DFT results

* TaBa2O4 (I4/mmm), (001) slab, 6.6 Å film: DFT (PBEsol) (remark: doubtful) electron work function 2.30 eV